Simulation summary

Al9InSb10 in P1, no. 1, V_Al^{0} defect (site 3 of 9), 40-atom cell, from the pure elements by MS0 (remark: doubtful: it includes the strain energy of another functional's geometry) => formation enthalpy 3.16 eV
Ru2NbTa3 in Amm2, no. 38 by PBEsol => formation energy from the elements -0.25 eV atom⁻¹
Al2Mo2TaW3 in Pmm2, no. 25 by PET-OMAD-S (machine-learned potential) => G_H 120.2 GPa, VRH Young's modulus 306.6 GPa, highest Γ-point phonon frequency of the simulation cell 349.4 1/cm, mixing energy relative to W3Mo3Al2 and W3Ta3Al2 in the Pmm2 structure -5.076 meV/atom, Voigt-Reuss-Hill Poisson ratio ν_VRH 0.275, longitudinal sound velocity v_l (polycrystalline) 5.415 km/s
SnCu2S3, (010)-oriented film, about 11 Å thick (on the ordered crystal's own axes) by r²SCAN => electron affinity 4.63 eV
YSc2GaN in P4/mmm, neutral Y-on-Sc antisite, 30-atom cell, from the pure elements by r2SCAN+D3(BJ)-ATM => formation enthalpy 0.40 eV
(010)-oriented AuPt2Ca3 surface in Cmmm, no. 65, 14.7 Å film by optPBE-vdW (remark: doubtful: it includes the strain energy of another functional's geometry) => surface formation energy 0.88 J/m2
InPdMg2 in P4/mmm, no. 123 by HSE12s (remark: doubtful: it includes the strain energy of another functional's geometry) => mixing energy relative to Pd3In and Mg3In in the Pm-3m structure -197.8 meV/atom
(101)-oriented Co4RuZr5 surface in P4/mmm, no. 123, 9.3 Å film by r²SCAN => work function φ 3.91 eV
Li3UO4 in I4/mmm, neutral U vacancy, 40-atom cell by LDA+U => net spin magnetisation per cell 0.999 μB, largest single-site spin moment (m_max) 0.325 μB
In4Al3P2As5 in P1 by DD-RSH-CAM => calculated widest DOS gap near the Fermi level E_F 1.437 eV, calculated occupied-unoccupied gap 1.437 eV
Sr2PtAl in R3m, neutral Sr interstitial, 28-atom cell, from the pure elements by HSE06 (remark: doubtful: it includes the strain energy of another functional's geometry) => formation enthalpy 1.94 eV
KOsOBr4, Ba substituting for K in a sheet, 1 in 4 by r²SCAN => mean density of states in a window of roughly ±0.4 eV centred on E_F 0.541 states/eV per atom, spin polarization near E_F -6.79 %, largest single-site spin moment (m_max) 0.128 μB
InTl4I5, (010)-oriented film, about 10 Å thick by r²SCAN => ionisation energy 5.05 eV
Be2Si2PSbAs2 in P1, no. 1 by PBEsol (remark: doubtful: the gap is so narrow that the bands may be inverted) => directional harmonic mean hole mass ⟨1/m_h*⟩⁻¹ 0.243 m_e
(100)-oriented Bi2CuY surface in P4/nmm, no. 129, 9.0 Å film by r²SCAN => work function φ 3.93 eV
SnCdGe2O7 in Imma, no. 74 by r2SCANh => calculated widest DOS gap near the Fermi level E_F 2.353 eV, calculated occupied-unoccupied gap 2.353 eV
Al6Co5Rh in P4/mmm, no. 123, Sn_Al defect (site 1 of 3), 1 in 24 by LDA (remark: doubtful: it includes the strain energy of another functional's geometry) => substitution energy 2.03 eV
HfSb2 in P4/nmm, neutral Sb vacancy (5-fold site), 24-atom cell by TASK => mean density of states in a window of roughly ±0.4 eV centred on E_F 0.303 states/eV per atom
In3AuCo in P3m1, no. 156 by r²SCAN => formation energy from the elements -0.05 eV atom⁻¹
(100)-oriented SrS3 surface in Aea2, no. 41, 13.5 Å film by MS-B86bl (remark: doubtful: this method may have relaxed the cell to another structure than the given one) => electron affinity 3.13 eV
SnGaZnSb3 in Imm2, no. 44, V_Sb^{0} defect (next to 2 Sn and 2 Zn), 30-atom cell by r²SCAN => mean density of states in a window of roughly ±0.4 eV centred on E_F 0.183 states/eV per atom
CoSi in P21/c, Mn substituting for Co, 1 in 16 by PBEsol => mean density of states in a window of roughly ±0.4 eV centred on E_F 0.428 states/eV per atom, spin polarization near E_F -5.40 %, net spin magnetisation per cell 0.598 μB, largest single-site spin moment (m_max) 0.273 μB
(110)-oriented CdSnSe2 surface in P4/mmm, no. 123, 11.6 Å film by r²SCAN => calculated electronic band gap 0.00 eV
Sn2Zn2Cu4CSe7 in Cm, no. 8, middle pair by mBEEF (remark: doubtful: it includes the strain energy of another functional's geometry) => energy of the pair relative to the two isolated defects 0.138 eV